Calculated properties

Compound  Space group  System  Theory  Remark  Result
adsorbate-free (111) surface of CoSi2 with Si/Co/Si as its top three atomic layers  -  O atom (bonded to H and C, and to Si of the surface) of intact adsorbed MeOH, θ = 0.91 nm⁻²  PBEsol ΔSCF on r²SCAN+rVV10 geometries  not checked against measurements  core-level O 1s binding-energy shift (relative to O bonded to H and C in gaseous MeOH, after adding the adsorbate-free surface's work function) 0.22 eV
HfO2/GaAs(110) stack  -  model's 8 As atoms bonded to three Ga and one Hf in the GaAs in a stack  PBEsol on HSE06 geometries  atoms' shifts narrowly missed their lab check; one small model of the interface  average initial-state As 3d core-level shift relative to the mean binding energy inside the GaAs -0.33 eV; minimum initial-state As 3d core-level shift relative to the mean line inside the GaAs -0.58 eV; top of the range of initial-state As 3d core-level shifts referenced to the average line inside the GaAs -0.10 eV
ruthenium monoaluminide  No. 221  (6 -1 1) free surface, unreconstructed, vicinal to Al-ended (100), second lowest-energy edge termination in PBEsol at midway chemical potentials, whose least coordinated atom is Al with 4 neighbours, with 1 more Al atom per period than the crystal and its terraces would have  LDA on rescaled PBEsol geometries  not checked against measurements  surface energy σ (chemical potentials midway between the pure elements' limits) 1.91 J/m^2
molybdenum  No. 229  self-supporting film (orientation (110), thickness 1.78 nm), slab of 8 atomic layers, ordered N adlayer (7.1 atoms/nm²) on the top surface, 300 K, transport along [1-1-1]  r²SCAN  not checked against measurements  conductance per unit width in the ballistic limit (Fermi energy shifted by -0.2 eV) 22.2 G₀/nm; conductance per unit width in the ballistic limit (Fermi energy shifted by -0.1 eV) 22.6 G₀/nm; conductance per unit width in the ballistic limit (Fermi energy shifted by +0.1 eV) 22.0 G₀/nm; conductance per unit width in the ballistic limit (Fermi energy shifted by +0.2 eV) 23.1 G₀/nm
a bilayer of MoSSe (Se-Mo-S from the bottom) on MoSe2 sliding from AbA BaB to AbA CbC stacking  -  sites lettered from the bottom, anions in capitals, strained to a common lattice  DFT-LDA  not checked against measurements; the LDA lacks long-range dispersion  interlayer binding energy for AbA BaB stacking 13.71 meV/Å^2
gas-phase reaction CH3NHCCH → CHCNH + CH3  -  -  a collision-limit estimate on CCSD(T)//PBE0-D3(BJ) with Lindemann falloff  not checked against measurements  log10 of the upper-bound first-order rate constant (s⁻¹) at 300 °C under 100 Pa of N2 -8.0
amorphous InGaZnO4 (cooled at 3 K/ps)  -  Zn atom (with a share of the trapped electrons; neighbours O at 1.94, 2.06 and 2.15 Å; nearest metal Ga at 2.44 Å; 1.74 Å from the defect) at an O vacancy (charge 0; the missing O was bonded to 1 In, 1 Ga and 2 Zn; nearest metals Zn at 1.7 Å, Ga at 1.8 Å, Zn at 2.3 Å, In at 2.4 Å and Zn at 2.9 Å)  LAK on r²SCAN geometries  such values missed their lab check; a learned potential made the glass  ⁶⁷Zn quadrupole coupling constant (C_Q) 23.7 MHz; asymmetry parameter η of the electric field gradient tensor 0.70
pseudomorphic Zn on W(100)  -  3 monolayers  r²SCAN+rVV10  the slab's magnetism may be an artefact  workfunction 3.80 eV; d_min between first-ML atoms and substrate W 2.69 Å; net atomic charge from Bader analysis, per first-layer atom -0.07 e; absolute Hirshfeld spin moment per atom of the top layer 0.00 μB
ordered In0.125Al0.875N  No. 8  interstitial silicon, chemically ordered alloy  DD-RSH-CAM  the guest may have taken a host atom's site  shortest Si–N bond length, q = +4 1.74 Å
(20-23)[1-210] symmetric tilt grain boundary in hcp Zr  -  -  RPBE  not checked against measurements; the work of separation may be too high; may depend on the cell's size  work of separation (W_sep) 2.58 J/m^2
amorphous indium zinc oxide with an atomic In:Zn ratio of 1:3  -  O atom (bonded to 3 In and 1 Zn; 3.41 Å from the defect) at an O vacancy holding one H (charge -1; as H on metal; the missing O was bonded to 2 In and 2 Zn; nearest metals Zn at 1.8 Å, In at 2.0 Å, In at 2.3 Å, Zn at 2.4 Å and Zn at 3.3 Å)  r²SCAN  not checked against measurements; a learned potential made the glass; it may ionize in a larger cell; metals trap two of the electrons, and in HSE06 such forms are almost never as stable as charge +1; without the cell's charged background, about 0.2 eV higher per unit of positive charge; with the core hole its sign may differ  O 1s binding energy shift in the initial-state approximation, relative to the O mean in the pristine film 0.23 eV; ΔE_B(O 1s, initial state) with respect to the same site in the defect-free cell 0.06 eV
PO adsorbed on the Co (0001) facet  -  -  optB88-vdW//rev-vdW-DF2  the same calculation in rev-vdW-DF2 missed its lab check  E_form (ref. H2O(g), PH3(g), H2(g)) -1.52 eV
monoclinic hafnium dioxide  -  titanium at the hafnium position, minimum-energy configuration at every charge state  HSE  the supercell may bias an open shell's anisotropy; not checked against measurements  ε(0/-1) − E_VBM at ΔV/V = -1.5% (hydrostatic) 3.804 eV; ε(0/-1) − E_VBM at ΔV/V = +1.5% (hydrostatic) 3.662 eV; (0/-1) charge transition level above the VBM at -2% biaxial strain in the (001) plane 3.962 eV; (0/-1) charge transition level above the VBM at +2% biaxial strain in the (001) plane 3.555 eV; ε(0/-1) − E_VBM under [100] uniaxial stress at -1% strain 3.781 eV; ε(0/-1) − E_VBM under [100] uniaxial stress at +1% strain 3.660 eV
reaction Ru(C6H6)(chd)* → Ru(cyclo[CCHCHCHCHCH])(chd)* + H* on Ru(0001) precovered with 10.1 H per nm²  -  1.59 nm² cell, chd: 1,3-cyclohexadiene  optB88-vdW//rev-vdW-DF2  the same calculation in rev-vdW-DF2 missed its lab check on clean surfaces' barriers; the search may have missed a lower arrangement of the layer; any barrier to entering the layer is left out  E_TS relative to the gas-phase reactant -0.65 eV
β-Si3N4(0001) at surface densities of 6.0 F nm⁻² and 6.0 NH nm⁻²  -  etch step (*N)2(*NH)SiF + HF(g) + H2O(g) → (*N)2SiF2···*NH2 + H2O(g) (HF adding across the Si-N back bond (to *NH), with H2O as the proton's relay), supercell cross-section 1.50 nm²  HSE06-D3(BJ)//r²SCAN+rVV10  not checked against measurements  E_coads (both molecules before reaction, negative when bound) -0.91 eV; energy of the separated products relative to the separated reactants 0.32 eV; adsorbed product complex energy with respect to the isolated reactants 0.06 eV; E_des of the gaseous product 0.25 eV
gas-phase electron-impact dissociative ionization e + MoF5 → MoF4⁺ + F + 2e  -  -  B2GP-PLYP-D3(BJ)//ωB97X-D3(BJ)  not checked against measurements  thermodynamic threshold (T = 0 K) 13.47 eV
In-Ga-Zn oxide (amorphous, 3:1:1 metal atomic ratio)  -  O atom (bonded to 2 In, 1 Ga and 1 Zn; 3.69 Å from the defect) at an O vacancy (charge 0; the missing O was bonded to 2 In, 1 Ga and 1 Zn; nearest metals In at 1.4 Å, Ga at 1.7 Å, Zn at 2.5 Å, In at 2.5 Å and In at 3.7 Å)  r²SCAN  such values missed their lab check; a learned potential made the glass; the sign means little, as η is near 1  ¹⁷O QCC (C_Q) 1.61 MHz; asymmetry parameter η of the electric field gradient tensor 0.99
antipolar o-Hf0.5Zr0.5O2 (Pbca) containing 6.25% Y and 6.25% Gd on a cation basis plus compensating V_O on 3.12% of the O sublattice  -  fully relaxed, single Hf14Zr14Y2Gd2O62 SQS  r²SCAN  not checked against measurements  pseudocubic lattice parameter, shortest axis 5.081 Å; middle pseudocubic lattice parameter 5.144 Å; maximum pseudocubic lattice parameter 5.272 Å
w-AlN:(Hf,C) with Hf substituting 2.08% of cations and C substituting 2.08% of anions  -  fully relaxed, single Al47HfCN47 SQS  r²SCAN+rVV10  -  ECN(C) 4.0; d_mean(C), bond length 1.947 Å
OH-terminated amorphous Al2O3 (7.2 OH nm⁻²)  -  trimethylaluminium adsorbed on a full inhibitor layer of (dimethylamino)trimethylsilane (bound by SiMe3(NMe2) + H* → SiC3H9* + C2H7N; 2.7 per nm²), simulation cell cross-section 1.11 nm²  ωB97M-V//r²SCAN+rVV10  not checked against measurements; one patch of a glass that a learned potential made; the slab has a lower form  molecular ΔE_ads (negative for binding) -1.03 eV
bare (110) face of tungsten  -  reaction HfCp(NMe2)3 → Hf(C5H5)(NMe2)2* + NMe2* (HfCp(NMe2)3 = (cyclopentadienyl)tris(dimethylamido)hafnium) at a full inhibitor layer of butanethiol (bound by BuSH → C4H9* + S* + ½ H2; 2.7 per nm²), surface cell area 1.48 nm², p = 10 Pa  transition-state theory on optB88-vdW//r²SCAN+rVV10  not checked against measurements; an unconfirmed saddle; the inhibitors move aside, over an unknown barrier; with estimated vibrations  log10 of the rate constant from the adsorbed state in s⁻¹ at 250 °C -9.9
the aqueous cleavage of the Si-O bond of Si(OSiH3)2F-OSiH3 (a cluster model of SiO2) by H3PO4 with H3O⁺  -  3 further explicit waters, etchant at 1 mol/L, its parts already together, associative path  ωB97M-V/SMD//B3LYP-D4  this method missed its lab check  gas-phase electronic energy term in the Gibbs free energy barrier ΔG‡ at 25 °C -6.6 kJ/mol; continuum solvation contribution to the Gibbs energy of activation at 25 °C -2.6 kJ/mol; ZPE correction to the activation free energy at 25 °C 6.9 kJ/mol; thermal enthalpy term ΔH‡_therm of the Gibbs energy of activation at 25 °C -2.7 kJ/mol; −TΔS contribution to ΔG‡ at 25 °C 65.8 kJ/mol
the aqueous equilibrium [Ti(OH)4(H2O)2] + CH4N2O ⇌ [TiO(CH4N2O)(OH)2(H2O)2] + H2O  -  ligand, in any protonation state: urea  ωB97M-V/SMD//B3LYP-D4 with 12 explicit outer waters  not checked against measurements, and ωB97M-V/SMD's mean absolute error on binding constants is 1.8 log units  logarithm of the equilibrium constant (log_10 K) at 25 °C 3.5; ΔG°_rxn(25 °C) -20.2 kJ/mol
beta-gallia  No. 12  zirconium at the gallium position, octahedral Ga site, +1 charge state  GGA-PBEsol  -  d(Zr–O) for the 5th–6th nearest O atoms 2.18 Å; Zr–O stretching force constant for the 5th to 6th nearest O atoms 3.4 eV/Å²